PET-OMat-S (machine-learned potential) gives a phosphorus-on-selenium substitution (PSe) in a sheet of PtTa<sub>2</sub>S<sub>4</sub>Se<sub>2</sub> (1 in 10) an energy of substitution of 1.22 eV.
MS2 gives a platinum-on-palladium substitution (PtPd) in YPdAu<sub>4</sub> intermetallic (No. 160) (25% Pt) an electronic DOS in a window of about ±0.4 eV centered on the Fermi energy of 0.417 states/eV per atom.
r2SCAN+D3(BJ)-ATM gives BeCdSe2 (Pmc21) a mean atomic volume of 22.1 Å3/atom.
optPBE-vdW predicts that a sheet of WMo4Se10 (Cm) (2 layers) has a computed E<sub>g</sub> of 1.20 eV. In the lab, bulk Mo0.8W0.2Se2 (alloy, P63/mmc) shows a smallest direct gap of 1.55 eV (single crystal, 300 K, A exciton transition energy, exciton binding not added, piezoreflectance).